{"compound": "antipolar Pbca-Hf0.5Zr0.5O2 with 12.5% of the host cations replaced by cerium", "system": "εxx = εyy = -2% referred to the polar phase's (001) plane, this phase's own lowest-energy orientation, one SQS realization, Hf14Zr14Ce4O64", "method": "r2SCAN+rVV10", "remark": "not checked against measurements", "shortest edge of the pseudocubic cell [Å]": 4.991, "middle edge of the pseudocubic cell [Å]": 5.183, "longest edge of the pseudocubic cell [Å]": 5.289}